Relaxed structures from a DFT study of Pt at the Σ5 (310)[001] symmetric tilt grain boundary in fcc Cu

They can include metastable forms and reference structures, such as a clean host or a free molecule. Learned potentials proposed many of the starting structures, and made any amorphous part.

A periodic cell (Cu159Pt), relaxed in r2SCAN with the first 24 atoms held:
160
Lattice="7.1513 5.6536 0 -7.1513 5.6536 0 0 0 23.2678" pbc="T T T"
Cu 0.894 0.896 0
Cu -4.469 4.713 0
Cu -0.894 4.713 0
Cu 2.682 4.714 0
Cu -2.682 6.549 0
Cu 0.894 6.549 0
Cu 4.47 6.549 0
Cu -0.894 10.367 0
Cu -2.681 3.13 1.147
Cu 0.894 3.131 1.147
Cu -2.682 8.784 1.147
Cu 0.894 8.784 1.147
Cu -0.894 1.404 1.563
Cu -4.469 7.059 1.563
Cu -0.894 7.058 1.563
Cu 2.682 7.058 1.563
Cu -0.894 1.404 21.704
Cu -4.469 7.059 21.704
Cu -0.894 7.058 21.704
Cu 2.682 7.058 21.704
Cu -2.681 3.13 22.12
Cu 0.894 3.131 22.12
Cu -2.682 8.784 22.12
Cu 0.894 8.784 22.12
Cu -6.258 5.357 2.097
Cu -2.682 5.356 2.096
Cu 0.893 5.357 2.097
Cu 4.47 5.356 2.098
Cu -4.469 3.696 2.702
Cu -0.895 3.696 2.702
Cu 2.682 3.696 2.699
Cu -0.894 9.349 2.699
Cu 0.892 1.954 3.284
Cu -2.682 7.608 3.286
Cu 0.895 7.607 3.285
Cu 4.47 7.607 3.287
Cu -4.47 5.931 3.823
Cu -0.893 5.931 3.824
Cu 2.684 5.93 3.823
Cu 6.256 5.929 3.823
Cu -2.682 4.24 4.386
Cu 0.895 4.238 4.382
Cu 4.47 4.236 4.387
Cu 0.893 9.892 4.382
Cu -0.896 2.537 4.963
Cu 2.682 2.541 4.96
Cu -0.892 8.194 4.961
Cu 2.686 8.191 4.963
Cu 0.889 0.84 5.527
Cu -2.682 6.493 5.527
Cu 0.9 6.493 5.527
Cu 4.471 6.491 5.535
Cu -4.47 4.803 6.08
Cu -0.889 4.802 6.08
Cu 2.687 4.805 6.086
Cu -0.895 10.46 6.086
Cu 0.89 3.108 6.645
Cu -2.681 8.77 6.647
Cu 0.901 8.762 6.645
Cu -2.682 3.104 6.653
Cu -0.898 1.408 7.233
Cu -4.493 7.055 7.21
Cu -0.867 7.053 7.21
Cu 2.691 7.06 7.234
Cu -2.681 5.34 7.784
Cu -6.264 5.372 7.791
Cu 0.905 5.371 7.79
Cu 4.473 5.378 7.81
Cu -4.468 3.694 8.337
Cu -0.889 3.694 8.336
Cu 2.663 3.716 8.345
Cu -0.866 9.367 8.345
Cu 0.877 1.965 8.905
Cu 0.918 7.615 8.906
Cu 4.473 7.619 8.932
Pt -2.678 7.603 8.984
Cu -4.523 5.936 9.542
Cu -0.835 5.933 9.541
Cu 2.684 5.959 9.54
Cu 6.264 5.96 9.54
Cu -2.678 4.261 10.072
Cu 0.889 4.264 10.07
Cu 4.475 4.283 10.113
Cu 0.907 9.916 10.068
Cu -0.885 2.536 10.493
Cu 2.589 2.541 10.532
Cu -0.791 8.191 10.532
Cu 2.681 8.188 10.494
Cu -4.465 4.767 11.646
Cu -0.89 4.769 11.647
Cu -2.678 6.613 11.644
Cu 4.475 6.592 11.626
Cu 0.886 0.952 11.68
Cu 2.671 4.774 11.65
Cu 0.911 6.607 11.682
Cu -0.871 10.426 11.65
Cu -0.902 2.531 12.791
Cu 2.691 2.537 12.814
Cu -0.895 8.19 12.814
Cu 2.698 8.184 12.791
Cu -2.678 4.26 13.208
Cu 0.895 4.255 13.215
Cu 4.475 4.265 13.206
Cu 0.903 9.906 13.215
Cu -4.464 5.956 13.747
Cu -0.893 5.956 13.748
Cu 2.688 5.957 13.752
Cu 6.259 5.958 13.751
Cu 0.894 1.963 14.35
Cu 0.903 7.616 14.35
Cu -2.678 7.618 14.36
Cu 4.474 7.618 14.357
Cu -4.464 3.702 14.937
Cu -0.892 3.703 14.936
Cu 2.687 3.707 14.944
Cu -0.892 9.361 14.944
Cu -6.253 5.379 15.474
Cu -2.678 5.378 15.475
Cu 0.897 5.38 15.475
Cu 4.473 5.38 15.478
Cu -0.891 1.415 16.038
Cu -4.468 7.07 16.036
Cu -0.889 7.071 16.036
Cu 2.685 7.069 16.038
Cu -2.679 3.115 16.618
Cu 0.896 3.115 16.615
Cu -2.679 8.769 16.622
Cu 0.898 8.768 16.615
Cu -4.467 4.815 17.183
Cu -0.892 4.815 17.183
Cu 2.683 4.815 17.187
Cu -0.891 10.468 17.187
Cu 0.897 0.847 17.736
Cu -2.679 6.501 17.734
Cu 0.896 6.501 17.736
Cu 4.472 6.501 17.737
Cu -0.892 2.546 18.302
Cu 2.682 2.546 18.302
Cu -0.891 8.2 18.302
Cu 2.683 8.2 18.302
Cu -2.68 4.245 18.882
Cu 0.894 4.245 18.881
Cu 4.471 4.245 18.884
Cu 0.896 9.898 18.882
Cu -4.468 5.936 19.444
Cu -0.893 5.936 19.444
Cu 2.682 5.936 19.445
Cu 6.259 5.936 19.445
Cu 0.894 1.958 19.98
Cu -2.681 7.612 19.979
Cu 0.895 7.612 19.98
Cu 4.471 7.612 19.98
Cu -4.469 3.698 20.566
Cu -0.894 3.698 20.566
Cu 2.681 3.698 20.566
Cu -0.893 9.352 20.566
Cu -6.256 5.359 21.17
Cu -2.681 5.359 21.17
Cu 0.895 5.359 21.169
Cu 4.47 5.358 21.171

A slab (Cu159Pt), relaxed in r2SCAN with the first 24 atoms held:
160
Lattice="7.1513 5.6536 0 -7.1513 5.6536 0 0 0 35.08" pbc="T T F"
Cu -0.896 1.426 16.55
Cu -4.472 7.081 16.55
Cu -0.896 7.08 16.55
Cu 2.679 7.08 16.55
Cu -2.684 3.153 16.962
Cu 0.891 3.153 16.962
Cu -2.684 8.807 16.962
Cu 0.891 8.807 16.962
Cu 0.891 0.918 18.105
Cu -4.472 4.739 18.09
Cu -0.896 4.739 18.09
Cu 2.679 4.74 18.09
Cu -2.684 6.572 18.105
Cu 0.891 6.572 18.105
Cu 4.467 6.572 18.105
Cu -0.896 10.393 18.09
Cu -2.684 3.146 19.253
Cu 0.891 3.147 19.253
Cu -2.684 8.8 19.253
Cu 0.891 8.8 19.253
Cu -0.896 1.416 19.671
Cu -4.472 7.071 19.671
Cu -0.896 7.07 19.671
Cu 2.679 7.07 19.671
Cu -4.466 4.875 6.499
Cu -0.889 4.875 6.499
Cu 2.686 4.875 6.498
Cu -0.889 10.528 6.498
Cu 0.898 0.874 7.002
Cu -2.677 6.528 7.001
Cu 0.899 6.528 7.002
Cu 4.474 6.528 7.001
Cu -0.89 2.561 7.478
Cu 2.686 2.561 7.477
Cu -0.889 8.215 7.478
Cu 2.686 8.215 7.477
Cu -2.677 4.228 8.013
Cu 0.899 4.228 8.013
Cu 4.474 4.227 8.012
Cu 0.898 9.881 8.013
Cu -4.466 5.983 8.637
Cu -0.89 5.983 8.638
Cu 2.686 5.982 8.636
Cu 6.261 5.982 8.637
Cu 0.897 2.029 9.194
Cu -2.679 7.683 9.193
Cu 0.897 7.682 9.194
Cu 4.473 7.682 9.194
Cu -4.467 3.711 9.751
Cu -0.891 3.711 9.751
Cu 2.684 3.711 9.751
Cu -0.891 9.364 9.751
Cu -6.255 5.394 10.313
Cu -2.68 5.394 10.313
Cu 0.897 5.394 10.313
Cu 4.472 5.393 10.314
Cu -0.892 1.437 10.884
Cu -4.467 7.091 10.885
Cu -0.891 7.091 10.885
Cu 2.684 7.091 10.884
Cu -2.68 3.134 11.454
Cu 0.896 3.133 11.454
Cu -2.68 8.787 11.455
Cu 0.896 8.787 11.454
Cu -4.468 4.829 12.018
Cu -0.891 4.829 12.018
Cu 2.684 4.828 12.018
Cu -0.892 10.482 12.018
Cu 0.894 0.865 12.579
Cu -2.68 6.516 12.579
Cu 0.896 6.517 12.579
Cu 4.471 6.517 12.579
Cu -0.894 2.563 13.145
Cu 2.683 2.563 13.145
Cu -0.893 8.216 13.145
Cu 2.683 8.217 13.145
Cu -2.682 4.262 13.719
Cu 0.894 4.261 13.718
Cu 4.469 4.261 13.719
Cu 0.893 9.915 13.718
Cu -4.471 5.955 14.285
Cu -0.895 5.954 14.284
Cu 2.681 5.955 14.285
Cu 6.256 5.955 14.285
Cu 0.892 1.978 14.824
Cu -2.683 7.631 14.824
Cu 0.893 7.631 14.824
Cu 4.468 7.632 14.825
Cu -4.472 3.719 15.404
Cu -0.896 3.718 15.404
Cu 2.68 3.719 15.404
Cu -0.896 9.372 15.404
Cu -6.259 5.38 16.005
Cu -2.683 5.38 16.005
Cu 0.893 5.379 16.005
Cu 4.468 5.379 16.006
Cu -6.262 5.373 20.2
Cu -2.685 5.372 20.199
Cu 0.892 5.373 20.201
Cu 4.467 5.373 20.201
Cu -4.472 3.713 20.801
Cu -0.897 3.713 20.801
Cu 2.68 3.713 20.802
Cu -0.897 9.365 20.802
Cu 0.893 1.97 21.392
Cu -2.685 7.622 21.392
Cu 0.893 7.623 21.393
Cu 4.468 7.624 21.394
Cu -4.47 5.944 21.931
Cu -0.894 5.944 21.931
Cu 2.683 5.945 21.932
Cu 6.256 5.944 21.933
Cu -2.682 4.255 22.489
Cu 0.895 4.255 22.487
Cu 4.469 4.253 22.493
Cu 0.892 9.909 22.487
Cu -0.895 2.559 23.064
Cu 2.683 2.56 23.067
Cu -0.897 8.213 23.068
Cu 2.682 8.213 23.064
Cu 0.893 0.859 23.635
Cu -2.683 6.513 23.633
Cu 0.894 6.514 23.634
Cu 4.469 6.513 23.64
Cu -4.473 4.82 24.191
Cu -0.893 4.821 24.192
Cu 2.683 4.824 24.198
Cu -0.897 10.478 24.198
Cu -2.683 3.124 24.763
Cu 0.894 3.13 24.759
Cu -2.682 8.788 24.766
Cu 0.893 8.782 24.759
Cu -0.894 1.444 25.332
Cu -4.486 7.089 25.325
Cu -0.878 7.088 25.326
Cu 2.684 7.097 25.333
Cu -6.264 5.413 25.891
Cu -2.681 5.386 25.882
Cu 0.903 5.413 25.89
Cu 4.471 5.426 25.904
Cu -4.47 3.714 26.444
Cu -0.89 3.714 26.444
Cu 2.672 3.731 26.458
Cu -0.878 9.384 26.458
Cu 0.884 1.971 27.06
Cu 0.91 7.624 27.061
Cu 4.473 7.622 27.086
Pt -2.677 7.599 27.171
Cu -4.52 5.929 27.635
Cu -0.837 5.928 27.638
Cu 2.677 5.963 27.618
Cu 6.267 5.962 27.619
Cu -2.679 4.273 28.087
Cu 0.891 4.271 28.093
Cu 4.472 4.314 28.12
Cu 0.905 9.927 28.094
Cu -0.881 2.625 28.595
Cu 2.675 8.278 28.595
Cu 2.589 2.634 28.654
Cu -0.794 8.29 28.655

A slab (Cu159Pt), relaxed in r2SCAN with the first 24 atoms held:
160
Lattice="7.1513 5.6536 0 -7.1513 5.6536 0 0 0 35.08" pbc="T T F"
Cu -0.896 1.426 16.55
Cu -4.472 7.081 16.55
Cu -0.896 7.08 16.55
Cu 2.679 7.08 16.55
Cu -2.684 3.153 16.962
Cu 0.891 3.153 16.962
Cu -2.684 8.807 16.962
Cu 0.891 8.807 16.962
Cu 0.891 0.918 18.105
Cu -4.472 4.739 18.09
Cu -0.896 4.739 18.09
Cu 2.679 4.74 18.09
Cu -2.684 6.572 18.105
Cu 0.891 6.572 18.105
Cu 4.467 6.572 18.105
Cu -0.896 10.393 18.09
Cu -2.684 3.146 19.253
Cu 0.891 3.147 19.253
Cu -2.684 8.8 19.253
Cu 0.891 8.8 19.253
Cu -0.896 1.416 19.671
Cu -4.472 7.071 19.671
Cu -0.896 7.07 19.671
Cu 2.679 7.07 19.671
Cu -4.467 4.877 6.499
Cu -0.89 4.876 6.499
Cu 2.686 4.876 6.499
Cu -0.89 10.529 6.499
Cu 0.897 0.876 7.002
Cu -2.677 6.53 7.001
Cu 0.898 6.529 7.002
Cu 4.473 6.529 7.002
Cu -0.89 2.563 7.478
Cu 2.686 2.563 7.478
Cu -0.89 8.216 7.478
Cu 2.686 8.217 7.478
Cu -2.678 4.229 8.013
Cu 0.898 4.229 8.013
Cu 4.473 4.229 8.014
Cu 0.898 9.883 8.014
Cu -4.466 5.984 8.637
Cu -0.89 5.984 8.637
Cu 2.685 5.984 8.637
Cu 6.26 5.984 8.637
Cu 0.897 2.03 9.194
Cu -2.679 7.684 9.194
Cu 0.897 7.684 9.194
Cu 4.472 7.684 9.194
Cu -4.467 3.712 9.751
Cu -0.892 3.712 9.751
Cu 2.684 3.712 9.751
Cu -0.892 9.366 9.751
Cu -6.255 5.395 10.313
Cu -2.679 5.395 10.313
Cu 0.896 5.395 10.313
Cu 4.471 5.395 10.313
Cu -0.892 1.439 10.885
Cu -4.467 7.092 10.885
Cu -0.891 7.092 10.884
Cu 2.683 7.092 10.885
Cu -2.68 3.135 11.455
Cu 0.896 3.135 11.454
Cu -2.68 8.788 11.454
Cu 0.896 8.789 11.454
Cu -4.467 4.83 12.018
Cu -0.893 4.829 12.018
Cu 2.684 4.829 12.018
Cu -0.892 10.483 12.018
Cu 0.895 0.864 12.579
Cu -2.68 6.518 12.579
Cu 0.895 6.518 12.579
Cu 4.471 6.518 12.579
Cu -0.893 2.564 13.145
Cu 2.683 2.564 13.145
Cu -0.893 8.217 13.145
Cu 2.682 8.218 13.146
Cu -2.682 4.262 13.719
Cu 0.893 4.263 13.718
Cu 4.469 4.262 13.718
Cu 0.893 9.916 13.719
Cu -4.471 5.956 14.285
Cu -0.895 5.955 14.285
Cu 2.68 5.956 14.285
Cu 6.256 5.956 14.285
Cu 0.892 1.979 14.825
Cu -2.683 7.632 14.825
Cu 0.892 7.632 14.825
Cu 4.468 7.632 14.825
Cu -4.472 3.719 15.404
Cu -0.896 3.718 15.404
Cu 2.68 3.719 15.404
Cu -0.896 9.372 15.403
Cu -6.259 5.38 16.006
Cu -2.683 5.38 16.005
Cu 0.893 5.379 16.005
Cu 4.468 5.38 16.006
Cu -6.26 5.373 20.197
Cu -2.684 5.373 20.199
Cu 0.89 5.373 20.199
Cu 4.467 5.373 20.198
Cu -4.472 3.713 20.8
Cu -0.897 3.712 20.802
Cu 2.679 3.714 20.801
Cu -0.896 9.364 20.804
Cu 0.892 1.97 21.392
Cu -2.683 7.624 21.392
Cu 0.892 7.624 21.393
Cu 4.468 7.623 21.392
Cu -4.47 5.945 21.931
Cu -0.894 5.945 21.931
Cu 2.68 5.946 21.931
Cu 6.257 5.944 21.93
Cu -2.681 4.255 22.486
Cu 0.893 4.256 22.486
Cu 4.468 4.259 22.486
Cu 0.895 9.912 22.486
Cu -0.894 2.557 23.067
Cu 2.682 2.562 23.064
Cu -0.895 8.213 23.07
Cu 2.681 8.215 23.064
Cu 0.895 0.859 23.635
Cu -2.681 6.513 23.637
Cu 0.89 6.514 23.638
Cu 4.468 6.514 23.635
Cu -4.463 4.824 24.197
Cu -0.895 4.819 24.19
Cu 2.674 4.825 24.197
Cu -0.895 10.479 24.193
Cu -2.682 3.125 24.759
Cu 0.893 3.125 24.759
Cu -2.684 8.789 24.755
Cu 0.894 8.789 24.756
Cu -0.893 1.432 25.335
Cu -4.469 7.097 25.329
Cu -0.895 7.105 25.33
Cu 2.68 7.096 25.33
Cu -6.251 5.415 25.892
Cu -2.687 5.407 25.895
Cu 0.898 5.406 25.896
Cu 4.465 5.416 25.891
Cu -4.467 3.712 26.444
Cu -0.892 3.674 26.434
Cu 2.683 3.714 26.444
Cu -0.893 9.388 26.441
Cu 0.903 1.953 27.073
Cu 4.466 7.606 27.074
Cu -2.697 7.654 27.053
Cu 0.914 7.653 27.053
Cu 6.26 5.949 27.619
Cu -4.462 5.951 27.609
Cu 2.678 5.952 27.609
Pt -0.893 5.938 27.705
Cu -2.715 4.23 28.117
Cu 0.933 4.231 28.118
Cu 4.465 4.281 28.089
Cu 0.903 9.933 28.088
Cu -0.891 2.602 28.587
Cu 2.693 2.603 28.595
Cu -0.892 8.306 28.599
Cu 2.675 8.257 28.595

A slab (Cu159Pt), relaxed in r2SCAN with the first 24 atoms held:
160
Lattice="7.1513 5.6536 0 -7.1513 5.6536 0 0 0 35.08" pbc="T T F"
Cu -0.896 1.426 16.55
Cu -4.472 7.081 16.55
Cu -0.896 7.08 16.55
Cu 2.679 7.08 16.55
Cu -2.684 3.153 16.962
Cu 0.891 3.153 16.962
Cu -2.684 8.807 16.962
Cu 0.891 8.807 16.962
Cu 0.891 0.918 18.105
Cu -4.472 4.739 18.09
Cu -0.896 4.739 18.09
Cu 2.679 4.74 18.09
Cu -2.684 6.572 18.105
Cu 0.891 6.572 18.105
Cu 4.467 6.572 18.105
Cu -0.896 10.393 18.09
Cu -2.684 3.146 19.253
Cu 0.891 3.147 19.253
Cu -2.684 8.8 19.253
Cu 0.891 8.8 19.253
Cu -0.896 1.416 19.671
Cu -4.472 7.071 19.671
Cu -0.896 7.07 19.671
Cu 2.679 7.07 19.671
Cu -4.464 4.875 6.497
Cu -0.887 4.875 6.497
Cu 2.688 4.875 6.498
Cu -0.887 10.529 6.498
Cu 0.9 0.875 7.002
Cu -2.675 6.529 7
Cu 0.901 6.529 7
Cu 4.476 6.528 7.001
Cu -0.888 2.562 7.477
Cu 2.688 2.562 7.477
Cu -0.887 8.216 7.477
Cu 2.688 8.216 7.476
Cu -2.676 4.228 8.011
Cu 0.9 4.228 8.012
Cu 4.476 4.227 8.012
Cu 0.901 9.882 8.012
Cu -4.464 5.983 8.635
Cu -0.888 5.983 8.635
Cu 2.687 5.983 8.636
Cu 6.263 5.983 8.636
Cu 0.899 2.029 9.193
Cu -2.677 7.683 9.192
Cu 0.899 7.683 9.193
Cu 4.474 7.683 9.193
Cu -4.465 3.711 9.75
Cu -0.89 3.711 9.75
Cu 2.686 3.711 9.75
Cu -0.889 9.364 9.75
Cu -6.253 5.394 10.312
Cu -2.678 5.394 10.312
Cu 0.898 5.393 10.312
Cu 4.474 5.394 10.312
Cu -0.89 1.437 10.884
Cu -4.466 7.091 10.883
Cu -0.89 7.091 10.883
Cu 2.686 7.091 10.884
Cu -2.679 3.133 11.453
Cu 0.897 3.133 11.454
Cu -2.679 8.787 11.453
Cu 0.897 8.787 11.454
Cu -4.466 4.828 12.017
Cu -0.891 4.828 12.017
Cu 2.685 4.828 12.017
Cu -0.891 10.482 12.017
Cu 0.896 0.863 12.578
Cu -2.679 6.517 12.578
Cu 0.896 6.516 12.578
Cu 4.472 6.517 12.578
Cu -0.892 2.563 13.144
Cu 2.684 2.562 13.144
Cu -0.892 8.216 13.144
Cu 2.684 8.216 13.144
Cu -2.682 4.261 13.718
Cu 0.894 4.262 13.718
Cu 4.47 4.261 13.718
Cu 0.894 9.916 13.717
Cu -4.471 5.955 14.285
Cu -0.895 5.954 14.284
Cu 2.681 5.955 14.284
Cu 6.257 5.955 14.283
Cu 0.892 1.979 14.823
Cu -2.683 7.631 14.825
Cu 0.893 7.631 14.824
Cu 4.468 7.631 14.824
Cu -4.472 3.718 15.403
Cu -0.896 3.719 15.403
Cu 2.68 3.718 15.403
Cu -0.896 9.371 15.402
Cu -6.259 5.379 16.005
Cu -2.684 5.379 16.005
Cu 0.894 5.379 16.006
Cu 4.469 5.379 16.005
Cu -6.26 5.372 20.199
Cu -2.685 5.373 20.201
Cu 0.89 5.372 20.199
Cu 4.467 5.373 20.202
Cu -4.472 3.713 20.801
Cu -0.896 3.713 20.802
Cu 2.68 3.712 20.804
Cu -0.897 9.365 20.805
Cu 0.894 1.968 21.392
Cu -2.684 7.622 21.396
Cu 0.891 7.621 21.391
Cu 4.468 7.627 21.389
Cu -4.469 5.941 21.935
Cu -0.896 5.941 21.934
Cu 2.68 5.946 21.928
Cu 6.259 5.946 21.929
Cu -2.682 4.254 22.494
Cu 0.895 4.256 22.489
Cu 4.469 4.254 22.491
Cu 0.892 9.91 22.489
Cu -0.89 2.565 23.066
Cu 2.682 2.555 23.069
Cu -0.894 8.208 23.068
Cu 2.677 8.219 23.065
Cu 0.898 0.859 23.64
Cu -2.683 6.508 23.643
Cu 0.888 6.513 23.64
Cu 4.468 6.536 23.612
Cu -4.474 4.819 24.206
Cu -0.889 4.82 24.205
Cu 2.662 4.816 24.184
Cu -0.877 10.47 24.185
Cu -2.681 3.14 24.772
Cu 0.898 3.13 24.77
Cu -2.683 8.745 24.77
Cu 0.889 8.784 24.77
Cu -0.863 1.476 25.339
Cu -4.475 7.086 25.347
Cu -0.887 7.086 25.347
Cu 2.654 7.132 25.338
Cu -6.262 5.412 25.91
Cu -2.68 5.417 25.907
Cu 0.9 5.414 25.909
Pt 4.471 5.425 25.938
Cu -4.474 3.727 26.463
Cu -0.884 3.727 26.463
Cu 2.661 3.679 26.483
Cu -0.871 9.332 26.483
Cu 0.897 1.966 27.092
Cu -2.678 7.586 27.112
Cu 0.896 7.622 27.092
Cu 4.474 7.672 27.119
Cu -4.485 5.946 27.629
Cu -0.873 5.947 27.631
Cu 2.648 5.966 27.671
Cu 6.295 5.966 27.671
Cu -2.678 4.288 28.102
Cu 0.905 4.264 28.114
Cu 0.89 9.919 28.115
Cu 4.472 4.198 28.166
Cu -0.877 2.635 28.618
Cu 2.675 2.58 28.634
Cu -0.881 8.236 28.635
Cu 2.671 8.289 28.618

A slab (Cu159Pt), relaxed in r2SCAN with the first 24 atoms held:
160
Lattice="7.1513 5.6536 0 -7.1513 5.6536 0 0 0 35.08" pbc="T T F"
Cu -0.896 1.426 16.55
Cu -4.472 7.081 16.55
Cu -0.896 7.08 16.55
Cu 2.679 7.08 16.55
Cu -2.684 3.153 16.962
Cu 0.891 3.153 16.962
Cu -2.684 8.807 16.962
Cu 0.891 8.807 16.962
Cu 0.891 0.918 18.105
Cu -4.472 4.739 18.09
Cu -0.896 4.739 18.09
Cu 2.679 4.74 18.09
Cu -2.684 6.572 18.105
Cu 0.891 6.572 18.105
Cu 4.467 6.572 18.105
Cu -0.896 10.393 18.09
Cu -2.684 3.146 19.253
Cu 0.891 3.147 19.253
Cu -2.684 8.8 19.253
Cu 0.891 8.8 19.253
Cu -0.896 1.416 19.671
Cu -4.472 7.071 19.671
Cu -0.896 7.07 19.671
Cu 2.679 7.07 19.671
Cu -4.509 4.845 6.453
Cu -0.842 4.847 6.453
Cu 2.685 4.89 6.483
Cu -0.886 10.543 6.484
Pt -2.676 6.551 6.898
Cu 0.896 0.875 6.989
Cu 0.904 6.53 6.99
Cu 4.476 6.536 6.995
Cu 2.657 2.588 7.448
Cu -0.876 2.558 7.472
Cu -0.858 8.242 7.45
Cu 2.676 8.212 7.473
Cu -2.676 4.213 7.987
Cu 0.902 4.233 8.012
Cu 4.475 4.233 8.002
Cu 0.898 9.886 8.013
Cu -4.477 5.973 8.635
Cu -0.877 5.973 8.635
Cu 2.69 5.983 8.631
Cu 6.261 5.982 8.631
Cu 0.9 2.029 9.19
Cu -2.677 7.692 9.199
Cu 0.897 7.682 9.19
Cu 4.475 7.689 9.187
Cu -4.463 3.71 9.746
Cu -0.893 3.711 9.746
Cu 2.685 3.712 9.744
Cu -0.89 9.364 9.743
Cu -6.253 5.396 10.31
Cu -2.68 5.391 10.317
Cu 0.896 5.397 10.31
Cu 4.474 5.396 10.308
Cu -0.891 1.438 10.882
Cu -4.466 7.091 10.883
Cu -0.892 7.09 10.882
Cu 2.686 7.091 10.881
Cu -2.679 8.787 11.449
Cu -2.68 3.133 11.452
Cu 0.896 3.135 11.451
Cu 0.896 8.788 11.451
Cu -4.468 4.827 12.014
Cu -0.891 4.828 12.015
Cu 2.685 4.828 12.014
Cu -0.892 10.482 12.014
Cu 0.895 0.864 12.578
Cu -2.68 6.517 12.579
Cu 0.897 6.518 12.578
Cu 4.471 6.518 12.577
Cu -0.892 2.563 13.143
Cu 2.683 2.564 13.143
Cu -0.892 8.217 13.142
Cu 2.683 8.217 13.143
Cu -2.681 4.261 13.718
Cu 0.895 4.263 13.716
Cu 4.47 4.261 13.716
Cu 0.894 9.916 13.716
Cu -4.47 5.955 14.283
Cu -0.894 5.954 14.283
Cu 2.682 5.954 14.283
Cu 6.257 5.954 14.284
Cu 0.893 1.978 14.824
Cu -2.682 7.632 14.824
Cu 0.893 7.631 14.824
Cu 4.468 7.631 14.824
Cu -4.472 3.718 15.404
Cu -0.896 3.718 15.403
Cu 2.68 3.718 15.403
Cu -0.896 9.372 15.403
Cu -6.259 5.379 16.005
Cu -2.683 5.38 16.006
Cu 0.893 5.379 16.005
Cu 4.468 5.379 16.006
Cu -6.26 5.373 20.2
Cu -2.685 5.373 20.2
Cu 0.891 5.373 20.2
Cu 4.467 5.373 20.2
Cu -4.472 3.713 20.802
Cu -0.896 3.713 20.802
Cu 2.679 3.712 20.802
Cu -0.897 9.366 20.803
Cu 0.892 1.97 21.393
Cu -2.683 7.623 21.394
Cu 0.892 7.623 21.394
Cu 4.468 7.623 21.393
Cu -4.47 5.944 21.933
Cu -0.894 5.944 21.933
Cu 2.682 5.944 21.933
Cu 6.257 5.944 21.933
Cu -2.682 4.255 22.489
Cu 0.894 4.255 22.49
Cu 4.469 4.255 22.49
Cu 0.894 9.909 22.49
Cu -0.894 2.56 23.068
Cu 2.682 2.56 23.068
Cu -0.894 8.213 23.069
Cu 2.682 8.213 23.068
Cu 0.894 0.859 23.639
Cu -2.682 6.513 23.639
Cu 0.894 6.513 23.639
Cu 4.469 6.513 23.639
Cu -4.47 4.822 24.198
Cu -0.894 4.822 24.198
Cu 2.681 4.822 24.198
Cu -0.894 10.476 24.198
Cu -2.682 3.127 24.765
Cu 0.894 3.127 24.765
Cu -2.682 8.78 24.765
Cu 0.894 8.781 24.765
Cu -0.893 1.441 25.335
Cu -4.469 7.095 25.336
Cu -0.893 7.095 25.336
Cu 2.682 7.095 25.335
Cu -6.257 5.412 25.896
Cu -2.681 5.412 25.896
Cu 0.895 5.412 25.896
Cu 4.47 5.412 25.896
Cu -4.468 3.713 26.446
Cu -0.892 3.713 26.446
Cu 2.684 3.713 26.446
Cu -0.892 9.366 26.446
Cu 0.897 1.958 27.071
Cu -2.679 7.612 27.071
Cu 0.897 7.611 27.071
Cu 4.473 7.612 27.071
Cu -4.468 5.945 27.611
Cu -0.892 5.945 27.612
Cu 2.684 5.945 27.611
Cu 6.259 5.945 27.611
Cu -2.679 4.257 28.084
Cu 0.897 4.257 28.085
Cu 4.472 4.257 28.084
Cu 0.897 9.911 28.084
Cu -0.892 2.604 28.586
Cu 2.684 2.604 28.586
Cu -0.891 8.258 28.585
Cu 2.685 8.258 28.585
